Calculated properties

We ran r2SCAN + T-matrix and Boltzmann transport on a fluorine-on-carbon substitution (F_C) in 3C-SiC (defect charge +2, spin moment 1 μB, phonon-electron scattering not included) (remark: this method missed its lab check on dopants that give free carriers; the defect's scattering is probably a little low; leaves out scattering by the defect's spin or reorientation; may not be converged in the phonon mesh; rough, as it's largely extrapolated to long waves; rough, as an atom is too loosely held to be harmonic) and found that its phonon thermal conductivity at room temperature and a defect density of 1 × 10²¹ cm⁻³ is 43.2 W/(m·K).